| Crystal | Symmetry | Theory | Remark | ω$_{max}$(Γ) [cm-1] |
|---|---|---|---|---|
| Pt$_{4}$Cu$_{3}$AgSb$_{8}$ | P$\bar{3}$m1 | MACE-MPA-0 (machine-learned potential) | without LO-TO splitting | 196 |